When hydrogen at an interstitial site in La₆Pd₁₆Al₇ [#225] is calculated with r2SCAN, the single-atom hydrogen binding energy in the host is 1.27 eV, the V(host + one H atom) − V(host) is -0.7 Å3 and the difference in total cell magnetic moment (with minus without one interstitial H atom) is -1.05 Bohr magnetons.

When 2H-AuAlO₂ [#194] is calculated with HSE06 with spin-orbit coupling, the theoretical energy band gap is 1.72 eV.